Computed values

Q: What does r2SCAN give for Fe(Zn) (site 2 of 3) in Mg₄CdZn₃O₈ (P3m1) (1 in every 12 substituted) (remark: doubtful: the moment doesn't fit the electron count, so bands are partly filled on this k-mesh)?
A: The total spin moment m_s of the cell is 4.51 μB and the maximum local spin moment is 3.612 μB.

Q: What does LDA give for As substituting for Si in SiN2 (Pa-3) (1 in 8) (remark: doubtful)?
A: The total spin moment m_s of the cell is 0.000 μB and the maximum local spin moment is 0.000 μB.

Task: estimate the HISS result for N(O) (site 4 of 5) in Ta₂TiO₆ (C2/m) (x_N = 4.17%).
Answer: total spin moment m_s of the cell 7 μB and maximum local spin moment 0.841 μB

Q: What does r2SCAN give for Ni(Al) in orthorhombic GdAlO₃ (1 in every 8 substituted)?
A: The total spin moment m_s of the cell is 57 μB and the maximum local spin moment is 6.928 μB.

Q: What does HSE06 give for Mn(Cr)⁰ in a sheet of CrMnSe₄ (supercell size: 36 atoms)?
A: The total spin moment m_s of the cell is 32 μB and the maximum local spin moment is 3.628 μB.

Task: estimate the r2SCAN result for Fe(Zn) in Zn₂InPN₄ (Pmn2₁) (1 in every 8 substituted).
Answer: total spin moment m_s of the cell 4 μB and maximum local spin moment 3.286 μB

Q: What does PBEsol+U give for Pb(V) in scheelite-type ScVO₄ (I4₁/a) (1 in every 4 substituted)?
A: The total spin moment m_s of the cell is 0.999 μB and the maximum local spin moment is 0.162 μB.

Task: estimate the TASK result for a neutral Ga vacancy (next to 4 P) in In4Ga2P5As (Pm) (24-atom cell) (remark: doubtful: the moment doesn't fit the electron count, so bands are partly filled on this k-mesh).
Answer: total spin moment m_s of the cell 1.409 μB and maximum local spin moment 0.320 μB

Task: estimate the BEEF-vdW result for Ni(Si) in wurtzite-stannite Cu₂ZnSiSe₄ (1 in every 4 substituted).
Answer: total spin moment m_s of the cell 2.005 μB and maximum local spin moment 0.994 μB

Task: estimate the HSE06 result for Cd(Tl) (6-fold site) in Nb₂Tl₅S₄Cl₉ (Immm) (1 in every 10 substituted) (remark: doubtful).
Answer: total spin moment m_s of the cell 1 μB

Task: estimate the r2SCAN result for As(O) (site 1 of 3) in Ta₂O₅ (Pmmn) (x_As = 5%).
Answer: total spin moment m_s of the cell 1 μB and maximum local spin moment 0.453 μB

Task: estimate the SCAN+rVV10 result for Mo(Al) in MgAl₂O₄ (Cmcm) (1 in every 12 substituted).
Answer: total spin moment m_s of the cell 3.001 μB and maximum local spin moment 2.422 μB

Q: What does LDA give for P substituting for O (site 2 of 2) in Sc3AlO6 (R-3) (1 in 24)?
A: The total spin moment m_s of the cell is 1 μB and the maximum local spin moment is 0.507 μB.

Task: estimate the vdW-DF2 result for V(Sn)⁰ (site 2 of 2) in Cd₃ZnSn₂O₈ (Pm) (supercell size: 28 atoms).
Answer: total spin moment m_s of the cell 4 μB and maximum local spin moment 0.614 μB

Q: What does r²SCAN+rVV10 give for Cr(Ag) in chalcopyrite AgInS₂ (I4̄2d) (1 in every 8 substituted)?
A: The total spin moment m_s of the cell is 4.926 μB and the maximum local spin moment is 3.896 μB.

Task: estimate the r²SCAN+D3(BJ) result for O(F) in Fr₂NaRhF₆ (Fm3̄m) (1 in every 18 substituted).
Answer: total spin moment m_s of the cell 1 μB and maximum local spin moment 0.487 μB

Q: What does r2SCAN give for a neutral H vacancy (10-fold site) in a sheet of LuH2Br (32-atom cell) (remark: doubtful: the moment doesn't fit the electron count, so bands are partly filled on this k-mesh)?
A: The total spin moment m_s of the cell is 0.778 μB and the maximum local spin moment is 0.036 μB.

Task: estimate the r²SCAN+rVV10 result for Hᵢ⁰ in CaCr₂Se₄ (P2/m) (supercell size: 28 atoms).
Answer: total spin moment m_s of the cell 25 μB and maximum local spin moment 3.215 μB

Task: estimate the M06-SX result for Fe substituting for Zr in 1T-ZrTe2 (P-3m1) (1 in 9).
Answer: total spin moment m_s of the cell 5.188 μB and maximum local spin moment 3.810 μB

Task: estimate the r²SCAN+D3(BJ) result for P substituting for S (site 1 of 7) in Hf3ZrS7Se (P3m1) (1 in 28) (remark: doubtful: the moment doesn't fit the electron count, so bands are partly filled on this k-mesh).
Answer: total spin moment m_s of the cell 0.750 μB and maximum local spin moment 0.239 μB

Task: estimate the r²SCAN+rVV10 result for Fe(Co) (next to 6 Co, 2 Ge and 3 Si) in Co₇Ge₃Si (P3m1) (1 in every 21 substituted).
Answer: total spin moment m_s of the cell 19.91 μB and maximum local spin moment 2.345 μB

Task: estimate the r2SCAN result for Fᵢ⁰ in cubic perovskite SrSiO₃ (supercell size: 40 atoms).
Answer: total spin moment m_s of the cell 1 μB and maximum local spin moment 0.437 μB

Task: estimate the LDA result for Cd(Tl) (next to 3 F and 3 O) in Tl₃TeO₃F₃ (R3) (1 in every 9 substituted).
Answer: total spin moment m_s of the cell 0.999 μB and maximum local spin moment 0.176 μB

Q: What does HSE06 give for Ni substituting for Cr (site 2 of 3) in Cr2Se3 (P-31c) (1 in 16) (remark: doubtful)?
A: The total spin moment m_s of the cell is 42.25 μB and the maximum local spin moment is 3.162 μB.

Task: estimate the PBE0-1/3 result for Mo(Sn) in NaCl-type SnSe (1 in every 16 substituted).
Answer: total spin moment m_s of the cell 4 μB and maximum local spin moment 2.523 μB

Q: What does r²SCAN+D4 give for a neutral Cd-on-Te antisite (site 6 of 6) in CdHgTe2 (P3m1) (36-atom cell) (remark: doubtful)?
A: The total spin moment m_s of the cell is 0.444 μB and the maximum local spin moment is 0.054 μB.

Task: estimate the r2SCAN result for a neutral Pd vacancy in PdFeCl4 (I-4) (24-atom cell).
Answer: total spin moment m_s of the cell 18 μB and maximum local spin moment 3.755 μB

Q: What does v2-sregTM give for Bi(Si) in ZnSiO₃ (Ibam) (1 in every 8 substituted)?
A: The total spin moment m_s of the cell is 1.003 μB and the maximum local spin moment is 0.197 μB.

Task: estimate the PBEsol+D3(BJ) result for As(Se) in ordered GeS₁.₅Se₀.₅ (Cm) (1 in every 6 substituted).
Answer: total spin moment m_s of the cell 1 μB and maximum local spin moment 0.706 μB

Task: estimate the PBEsol result for a neutral H interstitial in Ga2MnWO8 (Cmmm) (24-atom cell).
Answer: total spin moment m_s of the cell 5 μB and maximum local spin moment 2.416 μB

Q: What does r²SCAN+D3(BJ) give for a neutral C-on-N antisite in HgC4N2H4Br2 (C2/m) (26-atom cell)?
A: The total spin moment m_s of the cell is 1 μB and the maximum local spin moment is 0.231 μB.

Task: estimate the r²SCAN+rVV10 result for V(Sc)⁰ in Mg₂ScSbO₆ (R3) (supercell size: 40 atoms).
Answer: total spin moment m_s of the cell 3 μB and maximum local spin moment 0.685 μB